Computed values

We ran rev-vdW-DF2 on Ga_Mo point defect in suspended monolayer 2H-MoSe₂ (remark: a lower bound, as the guest's own compounds aren't counted; not checked against measurements) and found that its formation energy when neutral (Mo-rich, with Ga from solid Ga) is 4.02 eV and its formation energy when neutral (Se-rich, with Ga from solid Ga) is 2.17 eV.

When NO at the Se site of a free-standing CdI2-type (1T) PtSe₂ monolayer is calculated with r2SCAN+rVV10 (remark: depends on the cell's size; a lower bound, as the guest's own compounds aren't counted; not checked against measurements), the formation energy when neutral (Pt-rich, with N from N2 gas and O from O2 gas) is 0.78 eV and the formation energy when neutral (Se-rich, with N from N2 gas and O from O2 gas) is 1.31 eV.

When Cl adsorbed on free-standing single-layer BiOCl is calculated with DFT-HSE06 (remark: not checked against measurements), the formation energy when neutral (from Cl2 gas) is 1.09 eV.

When As on Ga's site in free-standing monolayer GaS is calculated with r2SCAN+rVV10 (remark: not checked against measurements), the formation energy when neutral (from solid As and solid Ga) is 2.81 eV.